Sr2Pt4In3Ge (space group P-4m2)
functional: DFT-r2SCAN
Bader partial charge averaged over Sr sites: 1.46 e
Bader partial charge averaged over Pt sites: -1.20 e
Bader partial charge averaged over In sites: 0.57 e
Bader partial charge averaged over Ge sites: 0.16 e